Computed values

Q: What does HSE06 on r²SCAN geometries give for an O atom (neighbours Zn at 2.00 Å (which has 4 O), In at 2.08 Å (4 O), In at 2.17 Å (5 O), In at 2.31 Å (6 O); 2.79 Å from the defect) at an O vacancy (charge +1; the missing O was bonded to 3 In; nearest metals In at 1.9 Å, In at 2.1 Å, In at 2.2 Å, Zn at 3.5 Å and Zn at 3.6 Å) in a-In-Zn-O (cation ratio In:Zn = 2:1) (remark: not checked against measurements; a learned potential made the glass; the structure isn't a minimum in HSE06; it may ionize in a larger cell; this form is never the stable one in HSE06)?
A: The oxygen-17 isotropic hyperfine coupling (HFC) is -55.3 MHz, the principal ¹⁷O HFCC (smallest in magnitude) is -46.1 MHz, the ¹⁷O HFC tensor principal value of intermediate magnitude is -46.5 MHz and the principal ¹⁷O hyperfine coupling constant of largest magnitude is -73.4 MHz.

Task: estimate the LAK on r²SCAN geometries result for an O atom (neighbours Zn at 1.96 Å (which has 4 O), Zn at 1.98 Å (5 O), In at 2.08 Å (4 O), Zn at 2.13 Å (4 O); 3.28 Å from the defect) at an O vacancy (charge +1; the missing O was bonded to 2 In and 1 Ga; nearest metals In at 1.1 Å, In at 2.4 Å, Ga at 2.9 Å, Ga at 3.3 Å and Zn at 3.7 Å) in amorphous InGaZnO4 (cooled at 270 K/ps) (remark: not checked against measurements; a learned potential made the glass; the structure isn't a minimum in HSE06; this form is never the stable one in HSE06).
Answer: oxygen-17 isotropic hyperfine coupling (HFC) -54.0 MHz, principal ¹⁷O HFCC (smallest in magnitude) -40.9 MHz, ¹⁷O HFC tensor principal value of intermediate magnitude -41.7 MHz and principal ¹⁷O hyperfine coupling constant of largest magnitude -79.5 MHz

Task: estimate the HSE06 on r²SCAN geometries result for an O atom (neighbours Ga at 1.83 Å (which has 3 O), Zn at 2.01 Å (4 O), In at 2.23 Å (6 O), Zn at 2.50 Å (5 O); 2.92 Å from the defect) at an O vacancy (charge +1; the missing O was bonded to 1 Ga and 2 Zn; nearest metals Ga at 1.9 Å, Zn at 2.1 Å, Zn at 2.5 Å, Zn at 3.2 Å and Ga at 3.3 Å) in In-Ga-Zn oxide (amorphous, 1:1:2 metal atomic ratio) (remark: not checked against measurements; a learned potential made the glass; this form is never the stable one in HSE06).
Answer: oxygen-17 isotropic hyperfine coupling (HFC) -39.6 MHz, principal ¹⁷O HFCC (smallest in magnitude) -29.5 MHz, ¹⁷O HFC tensor principal value of intermediate magnitude -29.9 MHz and principal ¹⁷O hyperfine coupling constant of largest magnitude -59.4 MHz

Q: What does r2SCAN give for an O atom (neighbours Ga at 1.79 Å (which has 3 O), Ga at 1.99 Å (5 O), In at 2.14 Å (5 O); 2.1 Å from the defect) at an O vacancy (charge +1; the missing O was bonded to 2 Ga and 1 Zn; nearest metals Zn at 2.0 Å, Ga at 2.3 Å, Ga at 2.4 Å, Ga at 3.0 Å and In at 3.4 Å) in In-Ga-Zn oxide (amorphous, 1:3:2 metal atomic ratio) (remark: not checked against measurements; a learned potential made the glass; this form is never the stable one in HSE06)?
A: The oxygen-17 isotropic hyperfine coupling (HFC) is -70.0 MHz, the principal ¹⁷O HFCC (smallest in magnitude) is -57.0 MHz, the ¹⁷O HFC tensor principal value of intermediate magnitude is -57.0 MHz and the principal ¹⁷O hyperfine coupling constant of largest magnitude is -97.0 MHz.

Task: estimate the HSE06 on r²SCAN geometries result for an O atom (neighbours Zn at 2.01 Å (which has 4 O), Zn at 2.03 Å (4 O), In at 2.20 Å (5 O), In at 2.32 Å (6 O); 3.14 Å from the defect) at an O vacancy (charge +1; the missing O was bonded to 4 Zn; nearest metals Zn at 1.9 Å, Zn at 2.1 Å, Zn at 2.3 Å, Zn at 2.4 Å and Zn at 3.4 Å) in amorphous In-Zn oxide (In:Zn = 1:3) (remark: not checked against measurements; a learned potential made the glass; the structure isn't a minimum in HSE06; it may ionize in a larger cell; this form is never the stable one in HSE06).
Answer: oxygen-17 isotropic hyperfine coupling (HFC) -35.4 MHz, principal ¹⁷O HFCC (smallest in magnitude) -30.1 MHz, ¹⁷O HFC tensor principal value of intermediate magnitude -30.2 MHz and principal ¹⁷O hyperfine coupling constant of largest magnitude -46.1 MHz

Q: What does HSE06 on r²SCAN geometries give for an O atom (neighbours Ga at 1.86 Å (which has 4 O), In at 2.22 Å (5 O), In at 2.24 Å (6 O); 2.43 Å from the defect) at an O vacancy (charge +1; the missing O was bonded to 2 In and 2 Ga; nearest metals In at 1.8 Å, Ga at 2.0 Å, In at 2.3 Å, Ga at 2.8 Å and Ga at 3.4 Å) in a-In-Ga-O (cation ratio In:Ga = 2:1) (remark: not checked against measurements; a learned potential made the glass; it may ionize in a larger cell; this form is never the stable one in HSE06)?
A: The oxygen-17 isotropic hyperfine coupling (HFC) is -85.0 MHz, the principal ¹⁷O HFCC (smallest in magnitude) is -74.0 MHz, the ¹⁷O HFC tensor principal value of intermediate magnitude is -75.0 MHz and the principal ¹⁷O hyperfine coupling constant of largest magnitude is -106 MHz.

Task: estimate the r2SCAN result for an O atom (neighbours Ga at 1.87 Å (which has 3 O), Zn at 2.08 Å (5 O), In at 2.12 Å (6 O), In at 2.28 Å (6 O); 3.2 Å from the defect) at an O vacancy (charge +1; the missing O was bonded to 1 In, 1 Ga and 1 Zn; nearest metals Ga at 1.9 Å, Zn at 2.4 Å, In at 2.5 Å, Zn at 2.9 Å and In at 3.5 Å) in In-Ga-Zn oxide (amorphous, 4:2:3 metal atomic ratio) (remark: not checked against measurements; a learned potential made the glass; it may ionize in a larger cell; this form is never the stable one in HSE06).
Answer: oxygen-17 isotropic hyperfine coupling (HFC) -50.8 MHz, principal ¹⁷O HFCC (smallest in magnitude) -42.8 MHz, ¹⁷O HFC tensor principal value of intermediate magnitude -43.1 MHz and principal ¹⁷O hyperfine coupling constant of largest magnitude -66.4 MHz

Task: estimate the HSE06 on r²SCAN geometries result for an O atom (neighbours Zn at 1.91 Å (which has 4 O), Ga at 1.94 Å (4 O), Zn at 2.14 Å (5 O), In at 2.15 Å (6 O); 3.27 Å from the defect) at an O vacancy holding two H (charge +1; as H2; the missing O was bonded to 1 In, 1 Ga and 1 Zn; nearest metals Ga at 2.0 Å, Zn at 2.0 Å, In at 2.9 Å, Ga at 3.1 Å and Ga at 3.2 Å) in amorphous In-Ga-Zn oxide (In:Ga:Zn = 1:2:1) (remark: not checked against measurements; a learned potential made the glass; this form is never the stable one in HSE06).
Answer: oxygen-17 isotropic hyperfine coupling (HFC) -27.0 MHz, principal ¹⁷O HFCC (smallest in magnitude) -19.2 MHz, ¹⁷O HFC tensor principal value of intermediate magnitude -19.3 MHz and principal ¹⁷O hyperfine coupling constant of largest magnitude -42.5 MHz

Task: estimate the r2SCAN result for an O atom (neighbours Ga at 1.83 Å (which has 4 O), Ga at 1.86 Å (3 O), In at 2.15 Å (6 O); 2.68 Å from the defect) at an O vacancy (charge +1; the missing O was bonded to 3 Ga; nearest metals Ga at 1.8 Å, Ga at 2.2 Å, Ga at 2.2 Å, Ga at 2.7 Å and Ga at 3.4 Å) in a-In-Ga-O (cation ratio In:Ga = 1:5) (remark: not checked against measurements; a learned potential made the glass; this form is never the stable one in HSE06).
Answer: oxygen-17 isotropic hyperfine coupling (HFC) -73.9 MHz, principal ¹⁷O HFCC (smallest in magnitude) -62.9 MHz, ¹⁷O HFC tensor principal value of intermediate magnitude -63.5 MHz and principal ¹⁷O hyperfine coupling constant of largest magnitude -95.4 MHz

Task: estimate the HSE06 on r²SCAN geometries result for an O atom (neighbours Zn at 1.97 Å (which has 4 O), In at 2.15 Å (4 O), In at 2.16 Å (5 O), In at 2.44 Å (6 O); 2.57 Å from the defect) at interstitial H (charge 0; as H on metal; nearest metals Zn at 1.8 Å, Zn at 1.9 Å, In at 2.0 Å, Zn at 2.4 Å and Ga at 3.2 Å) in In-Ga-Zn oxide (amorphous, 2:1:1 metal atomic ratio) (remark: a learned potential made the glass; this form is never the stable one in HSE06).
Answer: oxygen-17 isotropic hyperfine coupling (HFC) -19.7 MHz, principal ¹⁷O HFCC (smallest in magnitude) -3.6 MHz, ¹⁷O HFC tensor principal value of intermediate magnitude -3.7 MHz and principal ¹⁷O hyperfine coupling constant of largest magnitude -51.8 MHz

Task: estimate the LAK on r²SCAN geometries result for an O atom (neighbours Zn at 1.96 Å (which has 4 O), Zn at 1.98 Å (4 O), Zn at 1.98 Å (4 O), Zn at 2.13 Å (4 O); 2.45 Å from the defect) with the most spin in its sphere at interstitial H (charge 0; as H on metal; nearest metals Zn at 1.7 Å, Zn at 1.7 Å, Ga at 2.9 Å, Zn at 3.0 Å and Zn at 3.1 Å) in a-Ga-Zn-O (cation ratio Ga:Zn = 1:5) (remark: a learned potential made the glass; the structure isn't a minimum in HSE06; this form is never the stable one in HSE06).
Answer: oxygen-17 isotropic hyperfine coupling (HFC) -44.0 MHz, principal ¹⁷O HFCC (smallest in magnitude) -17.0 MHz, ¹⁷O HFC tensor principal value of intermediate magnitude -18.0 MHz and principal ¹⁷O hyperfine coupling constant of largest magnitude -96.0 MHz

Q: What does LAK on r²SCAN geometries give for an O atom (neighbours In at 2.19 Å (which has 5 O), In at 2.19 Å (6 O), In at 2.23 Å (4 O), In at 2.38 Å (6 O); 2.92 Å from the defect) at an O vacancy (charge +1; the missing O was bonded to 4 In; nearest metals In at 1.9 Å, In at 2.1 Å, In at 2.4 Å, In at 2.9 Å and In at 3.7 Å) in amorphous In-Zn oxide (In:Zn = 5:1) (remark: not checked against measurements; a learned potential made the glass; it may ionize in a larger cell; this form is never the stable one in HSE06)?
A: The oxygen-17 isotropic hyperfine coupling (HFC) is -83.0 MHz, the principal ¹⁷O HFCC (smallest in magnitude) is -71.0 MHz, the ¹⁷O HFC tensor principal value of intermediate magnitude is -72.0 MHz and the principal ¹⁷O hyperfine coupling constant of largest magnitude is -106 MHz.

Q: What does r2SCAN give for an O atom (neighbours Ga at 1.83 Å (which has 3 O), Ga at 1.87 Å (4 O), Zn at 2.04 Å (4 O); 1.96 Å from the defect) at an O vacancy holding one H (charge 0; as H on metal; the missing O was bonded to 2 Ga and 1 Zn; nearest metals Zn at 1.9 Å, Ga at 1.9 Å, Ga at 2.3 Å, Zn at 3.3 Å and Ga at 3.3 Å) in a-Ga-Zn-O (cation ratio Ga:Zn = 1:1) (remark: not checked against measurements; a learned potential made the glass; this form is never the stable one in HSE06)?
A: The oxygen-17 isotropic hyperfine coupling (HFC) is -45.7 MHz, the principal ¹⁷O HFCC (smallest in magnitude) is -30.0 MHz, the ¹⁷O HFC tensor principal value of intermediate magnitude is -30.6 MHz and the principal ¹⁷O hyperfine coupling constant of largest magnitude is -76.5 MHz.

Task: estimate the HSE06 on r²SCAN geometries result for an O atom (neighbours Ga at 1.84 Å (which has 5 O), Ga at 1.89 Å (3 O), Zn at 1.97 Å (5 O); 3.1 Å from the defect) at an O vacancy holding one H (charge 0; as H on metal; the missing O was bonded to 2 Ga and 1 Zn; nearest metals Ga at 1.9 Å, Ga at 2.0 Å, Zn at 2.3 Å, Ga at 3.2 Å and Ga at 3.3 Å) in a-Ga-Zn-O (cation ratio Ga:Zn = 5:1) (remark: not checked against measurements; a learned potential made the glass; it may ionize in a larger cell; this form is never the stable one in HSE06).
Answer: oxygen-17 isotropic hyperfine coupling (HFC) -66.8 MHz, principal ¹⁷O HFCC (smallest in magnitude) -56.6 MHz, ¹⁷O HFC tensor principal value of intermediate magnitude -57.1 MHz and principal ¹⁷O hyperfine coupling constant of largest magnitude -86.6 MHz

Q: What does HSE06 on r²SCAN geometries give for an O atom (neighbours Ga at 1.90 Å (which has 3 O), Ga at 1.96 Å (5 O), In at 2.13 Å (5 O); 2.66 Å from the defect) at an O vacancy holding two H (charge +1; as H2; the missing O was bonded to 1 In, 2 Ga and 1 Zn; nearest metals Ga at 2.1 Å, Ga at 2.3 Å, In at 2.4 Å, Zn at 2.8 Å and Ga at 3.4 Å) in In-Ga-Zn oxide (amorphous, 2:3:1 metal atomic ratio) (remark: not checked against measurements; a learned potential made the glass; this form is never the stable one in HSE06)?
A: The oxygen-17 isotropic hyperfine coupling (HFC) is -52.5 MHz, the principal ¹⁷O HFCC (smallest in magnitude) is -42.4 MHz, the ¹⁷O HFC tensor principal value of intermediate magnitude is -42.8 MHz and the principal ¹⁷O hyperfine coupling constant of largest magnitude is -72.2 MHz.

Q: What does LAK on r²SCAN geometries give for an O atom (neighbours Ga at 1.83 Å (which has 3 O), Zn at 1.94 Å (4 O), Zn at 1.99 Å (4 O), In at 2.53 Å (5 O); 2.96 Å from the defect) at an O vacancy (charge +1; the missing O was bonded to 1 Ga and 2 Zn; nearest metals Ga at 1.7 Å, Zn at 1.9 Å, Zn at 2.8 Å, Ga at 3.3 Å and Zn at 3.4 Å) in amorphous In-Ga-Zn oxide (In:Ga:Zn = 1:1:4) (remark: not checked against measurements; a learned potential made the glass; this form is never the stable one in HSE06)?
A: The oxygen-17 isotropic hyperfine coupling (HFC) is -29.5 MHz, the principal ¹⁷O HFCC (smallest in magnitude) is -18.0 MHz, the ¹⁷O HFC tensor principal value of intermediate magnitude is -18.0 MHz and the principal ¹⁷O hyperfine coupling constant of largest magnitude is -52.6 MHz.